Crystal & Case & Theory & Remark & Result \\
\hline
180° domain wall on the (11-20) plane in wurtzite Al$_{0.500}$Ga$_{0.500}$N & (11-20) armchair IDB, one 240-site random-alloy cell & r²SCAN+rVV10 & - & d$_{mean}$(Al) inside a domain 1.891 Å; d$_{mean}$(Ga) inside a domain 1.943 Å; mean bond distance around Al atoms at the domain wall 1.884 Å; mean bond distance around Ga atoms at the domain wall 1.937 Å \\
α-PbO$_2$-structured TiO$_2$ with 2 Al_Ti and 2 Ta_Ti substitutions in 8 formula units & lowest-energy arrangement identified, zero stress, space group P-1 & r²SCAN+rVV10 & not checked against measurements; the α-PbO2-type cell's phonons weren't tested & ⟨Al–X⟩ bond length 1.905 Å; effective CN of Al atoms 5.9; ⟨Ta–X⟩ bond length 1.973 Å; effective CN of Ta atoms 5.7; ⟨Ti–X⟩ bond length 1.938 Å; effective CN of Ti atoms 5.4 \\
the 180° domain wall on (11-20) in wurtzite Al0.917Sc0.042Y0.042N & the armchair inversion boundary, one random arrangement of 240 sites & r²SCAN+rVV10 & - & d$_{mean}$(Al) inside a domain 1.898 Å; d$_{mean}$(Sc) inside a domain 2.054 Å; d$_{mean}$(Y) inside a domain 2.186 Å; mean bond distance around Al atoms at the domain wall 1.891 Å; mean bond distance around Sc atoms at the domain wall 2.047 Å; mean bond distance around Y atoms at the domain wall 2.224 Å \\
the 180° domain wall on (10-10) in wurtzite Al0.500Mg0.250Zr0.250N & the zigzag inversion boundary IDB*, one random arrangement of 216 sites & r²SCAN+rVV10 & - & d$_{mean}$(Al) inside a domain 1.918 Å; d$_{mean}$(Mg) inside a domain 2.086 Å; d$_{mean}$(Zr) inside a domain 2.093 Å; mean bond distance around Al atoms at the domain wall 1.917 Å; mean bond distance around Mg atoms at the domain wall 2.091 Å; mean bond distance around Zr atoms at the domain wall 2.102 Å \\
rutile TiO$_2$ supercell (16 formula units) containing 1 oxygen vacancy and 2 Al substituting for Ti & epitaxial (100) film at a biaxial strain of -2%, most stable of the arrangements tested, Cm phase & r²SCAN+rVV10 & not checked against measurements; the rutile cell can't hold a distortion that may lower it & ⟨Al–X⟩ bond length 1.888 Å; minimum Al bond distance d$_{min}$ 1.843 Å; effective CN of Al atoms 5.9; maximum Al displacement from the ideal position 0.08 Å; ⟨Ti–X⟩ bond length 1.925 Å; minimum Ti bond distance d$_{min}$ 1.742 Å \\
perovskite-type SrTiO$_3$/LaAlO$_3$ superlattice with (110) interfaces & (m, n) = (2, 2) cation layers, stress σ = 0, space group P2/m & r²SCAN+rVV10 & not checked against measurements & ⟨Al–X⟩ bond length 1.911 Å; minimum Al bond distance d$_{min}$ 1.894 Å; effective CN of Al atoms 6; maximum Al displacement from the ideal position 0.02 Å; maximum O displacement from the ideal position 0.21 Å \\
anatase-phase TiO$_2$ with 2 Al substituted for Ti and 1 O atom removed in a cell of 8 formula units & lowest arrangement found, (101) film at -2% biaxial strain, space group P-1 & r²SCAN+rVV10 & not checked against measurements; the anatase cell is partly reconstructed; functionals give different space groups; for one orientation of the dopants & ⟨Al–X⟩ bond length 1.821 Å; minimum Al bond distance d$_{min}$ 1.779 Å; effective CN of Al atoms 4.7; maximum Al displacement from the ideal position 0.27 Å; ⟨Ti–X⟩ bond length 1.930 Å; minimum Ti bond distance d$_{min}$ 1.782 Å \\
Y/Al co-doped CaTiO$_3$ perovskite (2 Y replacing Ca and 2 Al replacing Ti per 8 f.u.) & single SQS, zero stress, space group P1 & r²SCAN+rVV10 & not checked against measurements & ⟨Al–X⟩ bond length 1.920 Å; minimum Al bond distance d$_{min}$ 1.902 Å; effective CN of Al atoms 6; maximum Al displacement from the ideal position 0.04 Å; maximum O displacement from the ideal position 0.56 Å \\
the 180° domain wall on (21-30) in wurtzite Al0.583Ga0.417N & an IDB* with a kink every 2½ cells, whose step moves those kinks, one random arrangement of 216 sites & r²SCAN+rVV10 & - & d$_{mean}$(Al) inside a domain 1.892 Å; d$_{mean}$(Ga) inside a domain 1.942 Å; mean bond distance around Al atoms at the domain wall 1.886 Å; mean bond distance around Ga atoms at the domain wall 1.935 Å \\
180° domain wall on the (10-10) plane in wurtzite Al$_{0.833}$Zn$_{0.083}$Ti$_{0.083}$N & zigzag inversion domain boundary (IDB*), single random configuration of 216 sites & r²SCAN+rVV10 & - & d$_{mean}$(Al) inside a domain 1.893 Å; d$_{mean}$(Zn) inside a domain 2.027 Å; d$_{mean}$(Ti) inside a domain 1.923 Å; mean bond distance around Al atoms at the domain wall 1.888 Å; mean bond distance around Zn atoms at the domain wall 2.038 Å; mean bond distance around Ti atoms at the domain wall 1.924 Å \\
180° domain wall on the (10-10) plane in wurtzite Al$_{0.796}$La$_{0.204}$N & zigzag inversion domain boundary (IDB*), single random configuration of 216 sites & r²SCAN+rVV10 & - & d$_{mean}$(Al) inside a domain 1.932 Å; d$_{mean}$(La) inside a domain 2.404 Å; mean bond distance around Al atoms at the domain wall 1.916 Å; mean bond distance around La atoms at the domain wall 2.400 Å \\